Simulation summary

formula; space group; system; functional; remark; result; measured
O4TaY; P2_1, no. 4; under biaxial strain of +1% in the (010) plane; PBE; -; "distance from tantalum to the furthest atom in its first coordination sphere 2.197 Å; strain perpendicular to the (010) plane -0.693 %"; -
ordered Mn2Ga0.5Al0.5B2; C2/m, no. 12; -; PBEsol; -; "near-Fermi-level density of states (DOS, window half-width ≈ 0.2 eV) 0.580 states/eV per atom; spin polarisation in the vicinity of the Fermi level 35.02 %; maximum spin magnetic moment on a single atom 0.449 μB"; -
AlGaSb2; P-4m2; -; PBE; without LO-TO splitting; maximum zone-center phonon frequency (no LO-TO splitting) 315 cm⁻¹; -
HS2Ti; Cmcm, no. 63; -; r2SCAN; -; near-Fermi-level density of states (DOS, window half-width ≈ 0.2 eV) 0.394 states/eV per atom; -
Cr3CuO8Sc; P6_3mc, no. 186; -; r2SCAN; -; computed k-mesh bandgap (can be wider than the actual bandgap, values under 0.1 eV given as 0) 0.00 eV; -
Ni2ReSn; Fm-3m, no. 225; -; PBE; -; magnetization M 0.4 Bohr magnetons per atom; -
IrSi2V; Pmc2_1, no. 26; -; MACE-MPA-0 (machine-learned potential); without LO-TO splitting; maximum zone-center phonon frequency (no LO-TO splitting) 414 cm⁻¹; -
CoAu2CdZn4; R-3m; -; MACE-MPA-0 (machine-learned potential); -; lowest optical phonon frequency at Γ (imaginary shown as negative) 39.93 cm⁻¹; -
FePtNi; P3m1; +3% biaxial strain in the (0001) plane; LDA; -; magnetization M 1.2 Bohr magnetons per atom; -
HfO2; P42/nmc; +1.5% biaxial strain in the (001) plane; PBE; -; "unit-cell edge length a 3.642 Å; lattice parameter c 5.200 Å; mass per unit volume 10.13 g/cm^3; mean nearest-neighbour distance 2.078 Å; smallest first-neighbour distance of oxygen 2.078 Å; distance from oxygen to the furthest atom in its first coordination sphere 2.078 Å"; unstrained HfO2 (phase not stated): density = 10.01 g/cm³
IrTaTe4; -; isolated sheet; r2SCAN; -; "unit-cell edge length a 3.801 Å; b lattice parameter 12.60 Å; mean nearest-neighbour distance 2.698 Å; z_max − z_min of the atomic positions 3.989 Å; smallest first-neighbour distance of tellurium 2.646 Å; distance from tellurium to the furthest atom in its first coordination sphere 2.898 Å"; -
CoF9Hg3Rb; P-6c2, no. 188; -; r2SCAN; -; magnetization M 0.2 Bohr magnetons per atom; -